DFT results

formula  symmetry  case  functional  energy of formation [eV]
dhcp palladium  P63/mmc  neutral lattice vacancy (VPd) (site 2 of 2), 36-atom cell, chemical potentials of the pure elements  DFT-r2SCAN  1.22